- zinc-blende cadmium sulfide, point defect As_Cd: r2SCAN with HSE06 band edges (remark: a further charge may be stable) minimum stable charge state 0.00 e
- pair of neutral Zr and Lu atoms in vacuum, best candidate found for the electronic ground state: scalar-relativistic r2SCAN E(next) − E(lowest) for the electron configurations found at R = 0.35 Å 0.48 eV, E(next) − E(lowest) for the electron configurations found at R = 0.45 Å 0.79 eV, E(next) − E(lowest) for the electron configurations found at R = 0.5 Å 0.80 eV, E(next) − E(lowest) for the electron configurations found at R = 0.6 Å 0.21 eV, E(next) − E(lowest) for the electron configurations found at R = 0.7 Å 0.71 eV, E(next) − E(lowest) for the electron configurations found at R = 0.8 Å 0.16 eV
- CHCHCHCHCH_ad → CHCHCCHCH_ad + H_ad on PtSi (011) (Si-terminated, axes b < a < c): harmonic transition-state theory on rev-vdW-DF2 (remark: this method missed its lab check on barriers) log10(k_1/s⁻¹), forward step, T = 200 °C 4.9, log10(k_1/s⁻¹), forward step, T = 300 °C 6.2, log10(k_1/s⁻¹), forward step, T = 400 °C 7.1, common logarithm of the rate constant of the back reaction in s⁻¹ per site, at 300 °C and unit coverages 5.9
- bond-breaking step that turns adsorbed H2O into adsorbed OH plus hydrogen adatom on Al/Sc-terminated Al3Sc(111): rev-vdW-DF2 oxygen-hydrogen distance in the activated complex (bond being broken) 1.38 Å, imaginary frequency of the transition state (magnitude, rigid slab) 1237 1/cm, net Bader charge on the adsorbate in the activated complex -0.80 e, ZPE correction to the forward barrier -0.19 eV
- the first transition state in the aqueous cleavage of the Si-O bond of Si(OSi(OH)3)2(OH)-OSi(OH)3 (a cluster model of SiO2) by F⁻, 3 further explicit waters, etchant at 1 mol/L, associative path; at this point: Si-F forms: B3LYP-D4/C-PCM distance between the central Si and the leaving O 1.640 Å, imaginary frequency (absolute value) 166 1/cm, Si-F distance (forming bond) 2.140 Å, angle between the incoming and leaving groups at the reaction center 83 deg
- single-crystal gold with (111) surface orientation: r2SCAN+rVV10 E_d − E_F (outermost-layer Au atoms) -3.71 eV
- β-Si3N4(0001) with 6.0 OH and 6.0 NH per nm², reaction O-H* + RuCpEt(CO)2 → O-RuEt(CO)2* + CpH (RuCpEt(CO)2 = dicarbonyl(cyclopentadienyl)(ethyl)ruthenium), 1.50 nm² cell, gas at 10 Pa: transition-state theory on ωB97M-V//r2SCAN+rVV10 (remark: r2SCAN+rVV10 missed its lab check on sticking probabilities; the slab has a lower form; with estimated vibrations) log10 of net reaction events per site per second at 150 °C, disregarding competing reactions -16.0, log10 of net reaction events per site per second at 250 °C, disregarding competing reactions -12.9, log10 of net reaction events per site per second at 350 °C, disregarding competing reactions -10.9, log10 of net reaction events per site per second at 450 °C, disregarding competing reactions -9.5
- MoO2Cl2 (molybdenum dichloride dioxide) (Cc): r2SCAN+rVV10//rev-vdW-DF2 (remark: not checked against measurements; has imaginary modes) harmonic enthalpy of formation at 298 K from solid Mo, O2 gas at 1 bar and Cl2 gas at 1 bar -1.642 eV atom⁻¹